| formula | space group | functional | averaged LO-phonon energy ELO [meV] |
|---|---|---|---|
| titanium tin fluoride (TiSnF6) | C2/c, monoclinic | DFT-r2SCAN | 43 |
| ordered Mg0.5Zn0.5S | R3m, rhombohedral | DFT-r2SCAN | 46 |